Computed values

Within r2SCAN meta-GGA, MnFe2Pd3 [P4/mmm] (remark: not the ground state) is found to have a mean atomic volume of 14.1 Å³/atom.

Within r2SCAN+rVV10, FeNi2RuY4 [I4/mmm, #139] is found to have a mean atomic volume of 18.8 Å³/atom.